Calculated properties

Calculations on ZrTiCu4In2 in P4/mmm with HSE06 yield a C33 of 169.7 GPa, a C44 of 87.37 GPa, a Poisson's ratio (Voigt–Reuss–Hill average) of 0.284, a longitudinal sound velocity vl (polycrystalline) of 5.034 km s⁻¹, a polycrystalline transverse sound velocity of 2.764 km s⁻¹ and a Debye temperature ΘD from the average sound velocity of 365.8 K.
Calculations on HfIr2Pt in Cmmm with HSE06 yield an electronic DOS in a window of about ±0.4 eV centered on the Fermi energy of 0.316 states/eV per atom and a highest phonon frequency at q = 0 for the cell used in the calculation of 201.5 1/cm.
Calculations on KPN2 in Fd-3m, #227 with HSE06 (remark: doubtful) yield a directional harmonic mean hole mass ⟨1/mh*⟩⁻¹ of 0.678 m₀.
With r²SCAN+D3(BJ), we obtain for Ba2LaTaO6 in C2/m, #12 a lowest zone-center optical phonon frequency (negative if imaginary) of 64.72 1/cm, an average ε∞ of 4.319 and a n_avg (long-wavelength limit, mean over directions) of 2.078.
With PBEsol, we obtain for ScRuCo2C in P4/mmm, #123 (-1% biaxial strain in the (001) plane) a volume of 11.3 Å³ per atom.
Calculations on In3AlAs4 in P-43m with r2SCAN (remark: without LO-TO splitting) yield a highest phonon wavenumber at q = 0 (without LO–TO splitting) of 328 1/cm.
Calculations on Sn2GeSi5 in Cmm2, #35 with HSE06 yield a volume of 23.7 Å³ per atom.
Calculations on CaRu2As2 in I4/mmm with PET-OMat-S (machine-learned potential) yield a volume of 18.6 Å³ per atom.